Calculations on Ta3AlC2 (P63/mmc) (+1% biaxial strain in the (0001) plane) with RPBE yield a computed E_gap of 0.00 eV.
Calculations on ZnFeCr₄S₈ (F4̄3m) with PBEsol (remark: not the ground state) yield an atomic volume of 17.1 A^3/atom.